compound  case  functional  remark  thermochemical threshold energy at 0 K [eV]
the gas-phase dissociative electron attachment e⁻ + IrH(CO)4 → IrH(CO)3⁻ + CO  -  B2GP-PLYP-D3(BJ)//ωB97X-D3(BJ)  not checked against measurements  -0.12
gas-phase electron-impact dissociative ionization Ru(OH)$_{3}$ + e⁻ → OH⁺ + Ru(OH)$_{2}$ + 2e⁻  -  ωB97M-V//ωB97X-D3(BJ)  not checked against measurements  16.02
O⁺ fragment ion production via e⁻ + RhO$_{2}$ → RhO + O⁺ + 2e⁻ in the gas phase  -  CCSD(T)//ωB97X-D3(BJ)  not checked against measurements; some of this molecule's thresholds have a large triples correction  18.19
the gas-phase ion-pair formation e⁻ + MgH → Mg⁺ + H⁻ + e⁻  -  ωB97M-V//ωB97X-D3(BJ)  not checked against measurements  8.08
electron-attachment-induced cleavage of vapor-phase AuCl(N$_{2}$) into neutral Au(N$_{2}$) and the atomic chlorine anion  -  PBE0-D3(BJ)//ωB97X-D3(BJ)  not checked against measurements; a ligand is only loosely held, with no true bond  0.64
gas-phase dissociative attachment (e + IrCl(PF$_{3}$) → PF$_{3}$⁻ + IrCl)  -  r2SCAN-D4//ωB97X-D3(BJ)  not checked against measurements  2.78
Cl⁺ fragment ion production via e⁻ + POCl → PO + Cl⁺ + 2e⁻ in the gas phase  -  r2SCAN-D4//ωB97X-D3(BJ)  not checked against measurements  16.87
gas-phase ion-pair formation e⁻ + Si(NMe2)(OMe) → Si(NMe2)⁺ + OCH3⁻ + e⁻  -  B2GP-PLYP-D3(BJ)//ωB97X-D3(BJ)  not checked against measurements  9.41
gas-phase dissociative ionization e⁻ + SiMe3(iPr) → SiMe3 + iPr⁺ + 2 e⁻  -  CCSD(T)//ωB97X-D3(BJ)  not checked against measurements  11.07
gas-phase dissociative attachment (e + CH$_{2}$FCN → CN⁻ + CH$_{2}$F)  parent molecule: fluoroacetonitrile  B2GP-PLYP-D3(BJ)//ωB97X-D3(BJ)  not checked against measurements  1.07
reaction CHF$_{2}$OCH$_{3}$(g) + e⁻ → CH$_{3}$OCF$_{2}$⁺(g) + H⁻(g) + e⁻  parent molecule: difluoromethyl methyl ether  r2SCAN-D4//ωB97X-D3(BJ)  not checked against measurements  10.77
reaction AlH$_{2}$Cl(g) + e⁻ → AlH$_{2}$⁺(g) + Cl⁻(g) + e⁻  -  B2GP-PLYP-D3(BJ)//ωB97X-D3(BJ)  not checked against measurements  8.63